DFT results

According to r²SCAN, Ti2Pt2GeSi [Pm, no. 6] has a per-atom electron population of the occupied Ti(3d) states of 2.8, a normalized first moment of the occupied Ti 3d projected density of states about the VBM of -1.91 eV, a per-atom electron population of the occupied Pt(5d) states of 8.8, a normalized first moment of the occupied Pt 5d projected density of states about the VBM of -4.30 eV, a per-atom electron population of the occupied Ge(4s) states of 1.5 and a normalized first moment of the occupied Ge 4s projected density of states about the VBM of -8.74 eV.
According to r²SCAN, Cu6AgIn [P-6m2, no. 187] has a cell volume per atom of 13.4 A^3/atom.
According to r2SCAN+rVV10, SbBrO2F6 [P2/c, no. 13] has an effective hole mass along a direction 2° from the a axis of 5.7 mₑ and a mh* (∥ b) of 14 mₑ.
At the r²SCAN level, Zr5Zn3In [P63/mcm, no. 193] shows a N(EF) of 0.76 per eV per atom.
At the r²SCAN level, zeta-V4C3 shows a N(EF) of 0.42 per eV per atom.
At the r2SCAN+U level, Mg2FeSbO6 [R3, no. 146] shows an average electron effective mass of 6.50 mₑ.
At the r²SCAN level, YMg5Pd [Cmcm, no. 63] (remark: metallic, and in good metals electrons carry most of the heat) shows a B/G of 2.25, a vl of 4.95 km s⁻¹, a transverse acoustic velocity of 2.61 km s⁻¹, an average speed of sound of 2.92 km s⁻¹, a Debye temperature θD of 310 K and a minimum lattice thermal conductivity κ_min of 0.72 W/m·K.
At the r²SCAN level, LiAlO2 [I41/amd, no. 141] shows a bulk modulus B0 of 171 GPa.
At the r²SCAN level, Sc6PtAs2Se3 [C2/m] shows an average atomic basin volume of scandium from Bader analysis of 11.1 Å³, an average atomic basin volume of platinum from Bader analysis of 31.6 Å³, an average atomic basin volume of arsenic from Bader analysis of 29.6 Å³ and an average atomic basin volume of selenium from Bader analysis of 29.7 Å³.
At the r²SCAN level, Sc5Mn [C2/m, no. 12] shows an average partial charge on scandium by Bader partitioning of 0.55 e and an average partial charge on manganese by Bader partitioning of -2.43 e.
According to r2SCAN+rVV10, BaSrMgSbAs [Cmc21] has a magnitude of the Sr quadrupole coupling constant of 39.0 MHz, a highest-frequency Sr NQR line of 6.46 MHz, a Mg-site Vzz of 0.71 ×10²¹ V/m², an EFG asymmetry parameter η at the Mg site of 0.97, a magnitude of the Mg quadrupole coupling constant of 3.41 MHz and a highest-frequency Mg NQR line of 0.908 MHz.
According to r2SCAN+U, perovskite ErMnO3 has a C44 of 79.0 GPa, a C55 of 82.8 GPa and a C66 of 103 GPa.